Simulation summary

r²SCAN gives an In atom (bonded to 5 O and 1 H; to 5 O without the defect; 2.18 Å from the defect) at an O vacancy holding one H (charge -1; as H on metal; the missing O was bonded to 2 In and 1 Ga; nearest metals In at 1.8 Å, In at 1.8 Å, Ga at 2.1 Å, In at 3.1 Å and Ga at 3.2 Å) in non-crystalline In–Ga–Zn oxide with [In]:[Ga]:[Zn] = 4:2:3 (remark: such values missed their lab check, which had only other elements; a learned potential made the glass; it may ionize in a larger cell; metals trap two of the electrons, and in HSE06 such forms are almost never as stable as charge +1) a quadrupole coupling C_Q of ¹¹⁵In of 163 MHz and a field-gradient asymmetry η of 0.37.
HSE06 on r2SCAN geometries predicts that an In atom (bonded to 5 O; 2.92 Å from the defect) at interstitial H (charge -1; as H on metal; nearest metals Ga at 1.6 Å, In at 2.3 Å, In at 2.9 Å, In at 3.5 Å and In at 3.6 Å) in amorphous InGaO_x (In/Ga = 2/1) (remark: such values missed their lab check, which had only other elements; a learned potential made the glass; usually not the lowest form at this charge; includes a lasting rearrangement of the glass) has a quadrupole coupling C_Q of ¹¹⁵In of -224 MHz.
r²SCAN gives an In atom (neighbours O at 2.07, 2.12, 2.15 and 2.18 Å; H at 1.84 Å; nearest metal Zn at 3.23 Å; 1.84 Å from the defect) at an O vacancy holding two H (charge 0; as two H on metals; the missing O was bonded to 3 In and 1 Zn; nearest metals In at 2.0 Å, In at 2.1 Å, In at 2.4 Å, Zn at 2.7 Å and In at 3.3 Å) in amorphous InZnO_x (In/Zn = 2/1) (remark: such values missed their lab check, which had only other elements; a learned potential made the glass) a quadrupole coupling C_Q of ¹¹⁵In of -65 MHz and a field-gradient asymmetry η of 0.55.
LAK on r2SCAN geometries predicts that an In atom (bonded to 4 O and 1 H; to 4 O without the defect; 2.08 Å from the defect) at interstitial H (charge -1; as H on metal; nearest metals In at 2.0 Å, In at 2.1 Å, In at 2.1 Å, In at 2.4 Å and In at 4.0 Å) in amorphous InGaO_x (In/Ga = 3/1) (remark: such values missed their lab check, which had only other elements; a learned potential made the glass; usually not the lowest form at this charge) has a quadrupole coupling C_Q of ¹¹⁵In of 169 MHz.
r²SCAN gives an In atom (bonded to 6 O; 3.89 Å from the defect) at an O vacancy holding one H (charge -1; as H on metal; the missing O was bonded to 1 In and 3 Zn; nearest metals Zn at 1.3 Å, In at 2.0 Å, Zn at 2.1 Å, Zn at 2.3 Å and Zn at 3.1 Å) in amorphous InZnO_x (In/Zn = 1/3) (remark: such values missed their lab check, which had only other elements; a learned potential made the glass; it may ionize in a larger cell; metals trap two of the electrons, and in HSE06 such forms are almost never as stable as charge +1) a quadrupole coupling C_Q of ¹¹⁵In of -208 MHz and a field-gradient asymmetry η of 0.44.
r²SCAN gives an In atom (bonded to 6 O; 3.33 Å from the defect) at an O vacancy with one H 3.5 Å away (charge -1; as H on metal; the missing O was bonded to 1 Ga and 3 Zn; the metals nearest to the vacant site are Zn at 1.5 Å, Ga at 1.7 Å, Zn at 2.0 Å, In at 3.3 Å and Ga at 3.5 Å) in amorphous In-Ga-Zn oxide (In:Ga:Zn = 3:2:1) (remark: such values missed their lab check, which had only other elements; a learned potential made the glass; metals trap two of the electrons, and in HSE06 such forms are almost never as stable as charge +1) a quadrupole coupling C_Q of ¹¹⁵In of 209 MHz and a field-gradient asymmetry η of 0.37.
r2SCAN with semicore states predicts that an In atom (bonded to 5 O at 2.09 to 2.18 Å) in amorphous In-Ga-Zn oxide (In:Ga:Zn = 5:1:6) (defect-free, quenched sample 5) (remark: such values missed their lab check, which had only other elements; a learned potential made the glass) has a quadrupole coupling C_Q of ¹¹⁵In of 198 MHz.
LAK on r2SCAN geometries gives an In atom (bonded to 5 O at 2.10 to 2.17 Å) in amorphous InGaO_x (In/Ga = 1/2) (pristine structure from quench run 5) (remark: such values missed their lab check, which had only other elements; a learned potential made the glass) a quadrupole coupling C_Q of ¹¹⁵In of 183 MHz.
HSE06 on r2SCAN geometries gives an In atom (bonded to 6 O; 3.77 Å from the defect) at an O vacancy holding one H (charge +1; as H on metal; the missing O was bonded to 4 In; nearest metals In at 2.1 Å, In at 2.2 Å, In at 2.2 Å, In at 2.4 Å and In at 3.8 Å) in amorphous InZnO_x (In/Zn = 5/1) (remark: such values missed their lab check, which had only other elements; a learned potential made the glass; includes a lasting rearrangement of the glass) a quadrupole coupling C_Q of ¹¹⁵In of 147 MHz.
r²SCAN predicts that an In atom (bonded to 5 O; 2.76 Å from the defect) at interstitial H (charge -1; as a hydroxyl; nearest metals Zn at 2.6 Å, In at 2.8 Å, Ga at 2.8 Å, In at 2.8 Å and Zn at 2.9 Å) in non-crystalline In–Ga–Zn oxide with [In]:[Ga]:[Zn] = 3:1:2 (remark: such values missed their lab check, which had only other elements; a learned potential made the glass; it may ionize in a larger cell; metals trap two of the electrons, and in HSE06 such forms are almost never as stable as charge +1) has a quadrupole coupling C_Q of ¹¹⁵In of -126 MHz and a field-gradient asymmetry η of 0.72.
LAK on r2SCAN geometries gives an In atom (bonded to 5 O at 2.10 to 2.34 Å) in non-crystalline In–Ga–Zn oxide with [In]:[Ga]:[Zn] = 4:1:1 (pristine structure from quench run 5) (remark: such values missed their lab check, which had only other elements; a learned potential made the glass) a quadrupole coupling C_Q of ¹¹⁵In of 190 MHz.
LAK on r2SCAN geometries gives an In atom (bonded to 5 O at 2.05 to 2.52 Å) in non-crystalline In–Ga–Zn oxide with [In]:[Ga]:[Zn] = 2:1:3 (pristine structure from quench run 5) (remark: such values missed their lab check, which had only other elements; a learned potential made the glass; the sign means little, as η is near 1) a quadrupole coupling C_Q of ¹¹⁵In of 209 MHz.